{"compound": "gas-phase reaction Mo(PhMe)2 → Mo(cyclo[C(CH2)CHCHCHCHCH])(PhMe) + H", "method": "r²SCAN+rVV10//PBE0-D3(BJ)", "remark": "not checked against measurements", "reaction enthalpy at 298 K [kJ/mol]": 345.8}
{"compound": "unpassivated clean GaN(11-20) surface", "system": "reaction Al (adatom) + Ga (top layer) → Al (top layer) + Ga (adatom) (an adatom's exchange into the top layer), 1.14 nm² slab cell", "method": "transition-state theory on RPBE//r²SCAN+rVV10", "remark": "not checked against measurements; its electronic state is in doubt", "log10 of the rate constant of crossing the barrier in s⁻¹ (700 °C)": 6.8, "log10 of the rate constant of crossing the barrier in s⁻¹ (900 °C)": 7.8, "log10 of the rate constant of crossing the barrier in s⁻¹ (1100 °C)": 8.6}